Simulation summary

| crystal | symmetry | case | method | remark | result |
|---|---|---|---|---|---|
| CrAu$_2$ | P6$_3$/mmc | - | HSE06 | not the ground state | lowest Γ-point phonon frequency excluding acoustic modes (imaginary reported as negative) 33.50 cm-1 |
| AcCuSeO$_6$ | P312 | - | SevenNet-l3i5+D3(BJ) (machine-learned potential) | - | lowest Γ-point phonon frequency excluding acoustic modes (imaginary reported as negative) 84.25 cm-1 |
| LuNi$_4$Ga | F$\bar{4}$3m | - | PBEsol | - | lowest Γ-point phonon frequency excluding acoustic modes (imaginary reported as negative) 90.96 cm-1; total EPC strength λ 0.400; electronic MFP λ$_e$ (T = 300 K) 3.379 nm |
| Ti$_6$O | P$\bar{3}$1m | ε$_{biax}$ = +2% in the (11$\bar{2}$0) plane, all other strains zero | GFN1-xTB (tight binding) | - | lowest Γ-point phonon frequency excluding acoustic modes (imaginary reported as negative) 150.1 cm-1 |
| LaNiO$_3$ | Imma | +1.5% shear, axes [010] and [001] | PBEsol | - | lowest Γ-point phonon frequency excluding acoustic modes (imaginary reported as negative) 82.12 cm-1 |
| ScWN$_3$ | Pm | - | PBEsol | - | lowest Γ-point phonon frequency excluding acoustic modes (imaginary reported as negative) 128.0 cm-1 |
| distrontium copper trioxide | Immm | - | HSE12 | - | lowest Γ-point phonon frequency excluding acoustic modes (imaginary reported as negative) 118.3 cm-1 |
| boron nitride | P$\bar{6}$m2 | -3% uniaxial strain parallel to [1$\bar{1}$00] | rev-vdW-DF2 | - | lowest Γ-point phonon frequency excluding acoustic modes (imaginary reported as negative) 43.83 cm-1 |